First-principles data

An ordered alloy with In on 1 of 16 Mo sites in Mo (Im-3m) (neutral Mo15In cell of symmetry Pm-3m) was studied in r²SCAN (remark: good to about 1 Å³), where its (V_alloy − V_host) per In atom equals 4.2 Å^3.